DFT results

formula	system	functional	remark	closest Ru···Ru contact within the cluster [Å]	shortest interatomic distance to N in the surface [Å]	total Bader charge of the cluster [e]	cluster-projected net spin moment, Hirshfeld scheme [Bohr magnetons]	adhesion energy relative to the free cluster frozen in its supported geometry (positive = bound) [eV]
6-atom Ru nucleus on low-cristobalite SiO2(101) covered with 4.9 NH2 per nm²	lowest-energy flat-lying configuration	r2SCAN+rVV10	an atom lies within the surface; the flat form may be barely stable, or a saddle; the surface is metastable, as it has a lower form; the flat form isn't level	2.22	2.02	0.15	5.8	2.89